Simulation summary

[MS2] TaTi3Si3Ge (Pm), +1.2% shear strain between [100] and [010]: electronic DOS in a window of about ±0.2 eV centered on the Fermi energy = 0.551 states/eV per atom
[PBE+D3(BJ)] Ga1 In3 S1 Se3 (P3m1): cell parameter a = 3.926 angstrom, unit cell dimension c = 16.33 angstrom, ρ_calc = 5.205 g/cm^3, average nearest-neighbor distance ⟨dNN⟩ = 2.585 angstrom, minimum distance from Ga to its nearest neighbors = 2.525 angstrom, longest Ga bond length in the first coordination shell = 2.624 angstrom
[r2SCAN+rVV10] AlP (P63/mmc): lowest ω_opt(Γ) (< 0 if imaginary) = -93.60 cm-1
[MACE-MPA-0 (machine-learned potential)] SrLaCuO4 (Cmcm): relative energy E_rel (reference: I4mm ordering) = 5.458 meV atom⁻¹
[ADP (force field)] hcp copper (remark: without LO-TO splitting): highest optical phonon frequency at Γ = 263 cm-1
[r2SCAN] Ge3 V1 (Pm-3n), uniaxial [111] strain of +1.5%: electronic DOS in a window of about ±0.2 eV centered on the Fermi energy = 0.469 states/eV per atom, maximum site-projected spin moment = 1.794 μ_B
[PBEsol] hcp Hf (P63/mmc): lowest ω_opt(Γ) (< 0 if imaginary) = 79.82 cm-1
[PBEsol] ZrPtS4, sheet: conduction band minimum below the vacuum level = 5.18 eV
[LDA] Ge1 Si1 Sn2 (Pmm2), biaxial ε∥ = -1%, (001) plane: energy relative to the unstrained structure = 1.662 meV atom⁻¹, mean in-plane normal stress in the tension-positive convention = -0.994 GPa
[WC] Cd1 Hg4 Sr2 Tl1 (R-3m): electronic DOS in a window of about ±0.2 eV centered on the Fermi energy = 0.444 states/eV per atom
[PBEsol] SiTi (Fm-3m), -1.5% biaxial strain in the (001) plane, other dimensions held: Fermi-level density of states = 0.280 states/eV per atom, average electron speed at the Fermi level = 3.213 10⁵ m/s, mean in-plane normal stress in the tension-positive convention = -5.168 GPa
[SevenNet-0 (machine-learned potential)] Co3 Ir1 Si4 (R3), uniaxial [0001] strain of +1%: lowest ω_opt(Γ) (< 0 if imaginary) = 113.1 cm-1
[PBE0] gadolinium scandate (P3m1) (remark: doubtful: the step to a band edge, which was taken from another method's bands, may not hold here): calculated Eg = 6.03 eV
[PBEsol] Sr2TiNbO6 (P4/mmm): electronic DOS in a window of about ±0.2 eV centered on the Fermi energy = 0.209 states/eV per atom
[PBE+U] Co1 Eu4 Sn1 (F-43m): magnetic moment = 4.86 Bohr magnetons per atom
[PBE] Cu1 Ge2 (I4/mcm), relaxed from Fmmm (remark: doubtful: it includes the strain energy of another functional's geometry): formation energy from the elements = 0.16 eV per atom